Q: What does r2SCAN give for Sc2Y2Sb3Te (space group Cmmm, #65)?
A: The average distance from Y to its 6 nearest neighbors is 3.033 Å.

Task: estimate the r2SCAN result for YMoN3 (yttrium molybdenum nitride) (space group C2/c, #15).
Answer: average distance from Y to its 6 nearest neighbors 2.400 Å

Q: What does r2SCAN give for Y2In4O9 (space group Cm)?
A: The average distance from Y to its 6 nearest neighbors is 2.306 Å and the average distance from In to its 6 nearest neighbors is 2.233 Å.

Q: What does r2SCAN give for Y4In2O9 (yttrium indium oxide) (space group Cm, #8)?
A: The average distance from Y to its 6 nearest neighbors is 2.306 Å and the average distance from In to its 6 nearest neighbors is 2.253 Å.

Q: What does PBEsol give for Y5Ru2O12 (yttrium ruthenium oxide) (space group C2/m, #12)?
A: The average distance from Y to its 6 nearest neighbors is 2.299 Å.

Task: estimate the r2SCAN result for La2Y2LuP5 (lanthanum yttrium lutetium phosphide) (space group C2/m, #12).
Answer: average distance from Y to its 6 nearest neighbors 2.890 Å and average distance from La to its 6 nearest neighbors 2.950 Å

Q: What does r2SCAN give for Hf4LuYC3N3 (space group P2/m, #10)?
A: The average distance from Y to its 6 nearest neighbors is 2.431 Å and the average distance from Lu to its 6 nearest neighbors is 2.422 Å.

Task: estimate the r2SCAN result for Y3BiMo4N12 (yttrium bismuth molybdenum nitride) (space group C2, #5).
Answer: average distance from Y to its 6 nearest neighbors 2.416 Å and average distance from Bi to its 6 nearest neighbors 2.429 Å